We ran r2SCAN+U and HSE06 on Cs2VF6 (Cmcm) and found that its vibrational frequency with the highest IR intensity is 545 cm⁻¹, its highest infrared intensity among the vibrational modes is 731 km/mol, its summed IR intensity ΣI_IR is 2589 km/mol and its maximum polar LO phonon wavenumber is 701 cm⁻¹.
When NiSi(BO3)2 (R-3) (at 300 K) is calculated with r2SCAN+U, the intragranular κ_lat along the a axis (grain size 100 nm) is 16 W/mK, the intragrain lattice thermal conductivity along b for a grain size of 100 nm is 16 W/mK and the c-axis κph within one 100 nm crystallite is 10 W/mK.
We ran r2SCAN+rVV10 on CdAlAsSe (R3m) (300 K) and found that its wavenumber below which modes carry 50% of the heat in a polycrystal with 100 nm grains is 75 cm⁻¹ and its wavenumber below which modes carry 90% of the heat in a polycrystal with 100 nm grains is 136 cm⁻¹.
We ran r²SCAN on ScGeNbO6 (P42nm) and found that its max. phonon frequency is 829 cm⁻¹, its mean phonon frequency is 392 cm⁻¹, its θD (from mean phonon frequency) is 753 K, its max. phononic bandgap width is 0 cm⁻¹, its zero-point vibrational energy is 73.0 meV/atom and its isochoric specific heat capacity (298 K) is 0.538 J/(g K).
When CsAuPSeS2 (C2/m) (600 K) is calculated with r2SCAN+rVV10, the wavenumber below which modes carry 50% of the heat in a polycrystal with 100 nm grains is 26 cm⁻¹ and the wavenumber below which modes carry 90% of the heat in a polycrystal with 100 nm grains is 70 cm⁻¹.
When AgScW2O8 (C2/c) (600 K) is calculated with r²SCAN, the cubic anharmonicity of the forces at classical thermal amplitudes as a percentage of the harmonic term is 20, the four-phonon percentage of the total scattering rate of heat-carrying phonons is 16 and the 100 × κC/(κP + κC) is 29.
When holes in the valence band of AsSe2 (C2) is calculated with HSE06+SOC, the S at carrier concentration 1e+18 cm⁻³ and T = 300 K is 524 μV K⁻¹, the S at carrier concentration 1e+19 cm⁻³ and T = 300 K is 327 μV K⁻¹, the S at carrier concentration 1e+20 cm⁻³ and T = 300 K is 143 μV K⁻¹ and the S at carrier concentration 1e+21 cm⁻³ and T = 300 K is 41 μV K⁻¹.
We ran r²SCAN on CaSe2O5 (Pbcn) (remark: without LO-TO splitting) and found that its highest optical phonon frequency at Γ is 913 cm⁻¹.